DFT results

| Formula | Space group | Method | Result | expt. |
|---|---|---|---|---|
| Tl2ZrBr5F | I4mm | DFT-HSE06 | calculated E_g^dir 3.42 eV; bandgap calculated with spin–orbit coupling (SOC) 3.29 eV; calculated min. direct gap (incl. SOC) 3.29 eV | - |
| PbHg3F8 | Pm-3m | DFT-HSE06 | calculated E_g^dir 3.81 eV; bandgap calculated with spin–orbit coupling (SOC) 2.93 eV; calculated min. direct gap (incl. SOC) 3.76 eV | - |
| trigonal SrRhPuO6 | P-31c | DFT-HSE06 | calculated E_g^dir 1.91 eV | - |
| Li2Ag3OsO6 | C2/m | DFT-HSE06 | calculated E_g^dir 1.09 eV | - |
| petedunnite (CaZnSi2O6) | - | GW (G₀W₀@r2SCAN) | calculated E_g^dir 7.57 eV; quasiparticle weight at the valence band maximum 0.80; quasiparticle residue at the bottom of the conduction band 0.86; bandgap calculated with spin–orbit coupling (SOC) 7.35 eV; calculated min. direct gap (incl. SOC) 7.57 eV | - |
| monoclinic CdSnSbAs | Cc | GW (G₀W₀@HSE06) | calculated E_g^dir 0.16 eV; quasiparticle weight at the valence band maximum 0.75; quasiparticle residue at the bottom of the conduction band 0.76 | - |
| Na3Sr3Bi2Sb | P-62m | r2SCAN+rVV10 | calculated E_g^dir 1.12 eV; bandgap calculated with spin–orbit coupling (SOC) 0.76 eV | - |
| trigonal LiSrRuF6 | P312 | DFT-HSE06 | calculated E_g^dir 2.80 eV | - |
| monoclinic EuNiF5 | C2/c | DFT-HSE06 | calculated E_g^dir 3.33 eV | - |
| Ba4AgGaS6 | P21/c | DFT-HSE06 | calculated E_g^dir 2.88 eV; bandgap calculated with spin–orbit coupling (SOC) 2.88 eV | - |
| MnF2 | Pbcn | GW (G₀W₀@r2SCAN) | calculated E_g^dir 6.24 eV; bandgap calculated with spin–orbit coupling (SOC) 6.07 eV; quasiparticle weight at the valence band maximum 0.77; quasiparticle residue at the bottom of the conduction band 0.86 | MnF2 (rutile, P42/mnm): band gap = 9.0 eV |
| CsCu2TcBr8 | C2/m | DFT-HSE06 | calculated E_g^dir 0.32 eV | - |